First-principles data

HSE06 hybrid DFT predicts that a (001)-oriented surface of Ba1 C1 I1 N1 O1 (Pnma, orthorhombic) (11.8 Å thick) has a theoretical direct gap E_g,dir of 5.004 eV.

r2SCAN meta-GGA predicts that a substitutional tungsten impurity at the germanium site in alpha-cristobalite GeO2 (1 in every 8 substituted) has a total magnetic moment per cell of 2 μB and a maximum spin magnetic moment on a single atom of 1.422 μB.

HSE06 hybrid DFT gives Pb2 Sn2 Te5 Zn1 (Cm, monoclinic) (remark: doubtful: a reported test of magnetic order or of stability may not show what is said of it) a theoretical bandgap energy of 0.83 eV.

DFT (PBEsol) predicts that ordered GaSb0.75As0.25 (Cm, monoclinic) has a V/N of 27.0 A^3/atom.